First-principles data

At the r2SCAN shifted to the HSE06 gap level, hexagonal TbZn$_3$As$_3$ (P6$_3$/mmc) shows a refractive index at 589 nm (across c) of 4.39 and a refractive index at 589 nm (along c) of 5.01. At the r2SCAN shifted to the HSE06 gap level, silver ruthenium fluoride (Ag₃RuF₇) (Cm) shows a refractive index at 589 nm (at 29° from a) of 1.97, a refractive index at 589 nm (along b) of 1.97 and a refractive index at 589 nm (at 60° from c) of 2.10.